First-principles data

| Crystal | Space group | Theory | Calculated energy gap [eV] | measured |
|---|---|---|---|---|
| Ga4AlAs5 | I-4 | HSE06@PBE | 1.54 | Al0.2Ga0.8As (alloy, F-43m): band gap 1.76 eV (film, low temperature, -400 mV bias, photocurrent onset) |